Calculated properties

According to GGA-PBEsol, CaSiTeO<sub>6</sub> (P-6c2) (+3% uniaxial strain along [0001]) has a calculated E<sub>g</sub> (direct) of 3.586 eV.